Computed values

| compound | functional | remark | E$_m$ of the substitutional Ge–Rh vacancy pair [eV] |
|---|---|---|---|
| Ge diffusion in the Rh bulk | RPBE | the same calculation in r2SCAN missed its lab check | 1.37 |